Compound, Space group, Method, Calculated electronic band gap [eV]
lutetium tantalate, "I-4m2, No. 119", hybrid DFT (HSE06), 4.15
CdSc2ZrO, "P4/mmm, No. 123", mBEEF, 0.00